Sc3AlN2 in P63/mmc by r²SCAN+rVV10 => bulk elastic modulus 136 GPa